MoO3 (P21) by HSE06+D3 -> ε_∞ 4.70, lowest Γ-point optical vibrational wavenumber 134 cm-1, highest Γ-point phonon frequency including LO–TO splitting 1064 cm-1, maximum principal value of the molybdenum Born effective charge tensor 9.12 e, refractive index for light polarised along the slowest principal axis 2.32 [experiment: MoO3 (Pnma): electronic permittivity = 5.7]
hexagonal SrAgP (P63/mmc) by DFT (r2SCAN) -> ε_∞ 11.00, lowest Γ-point optical vibrational wavenumber 77 cm-1, highest Γ-point phonon frequency including LO–TO splitting 275 cm-1
orthorhombic Lu2TeS2 (Immm) by DFT (r2SCAN) -> ε_∞ 6.44, min. optical phonon freq. 41 cm-1, highest vibrational frequency 342 cm-1
trigonal ZrTi2S6 (P-31m) by DFT (r2SCAN) -> ε_∞ 11.27, lowest Γ-point optical vibrational wavenumber 64 cm-1, highest Γ-point phonon frequency including LO–TO splitting 377 cm-1, mean wavenumber of the polar vibrational modes 119 cm-1